Computed values

We ran DD-PBE0 on HSE06 geometries on C on N's site next to S on N's site in wurtzite AlN (P63mc) (charge +1, spin 1/2, about Cs symmetry, nucleus: Al with 3 N at 1.88 to 1.90 Å and 1 C at 1.94 Å, 1.94 Å from the atom with the most spin, mean of 2 alike) and found that its ²⁷Al quadrupolar coupling constant is -4.56 MHz and its site spin magnetisation (Voronoi-cell integration) is 0.004 electrons.
We ran PBEsol on HSE06 geometries on Cl on O's site next to Ga on Al's site in alpha-Al2O3 (R-3c) (charge +2, spin 1/2, about C1 symmetry, nucleus: Al with 6 O at 1.81 to 2.02 Å, 1.86 Å from the atom with the most spin) (remark: the sign means little, as η is near 1) and found that its ²⁷Al quadrupolar coupling constant is -3.47 MHz.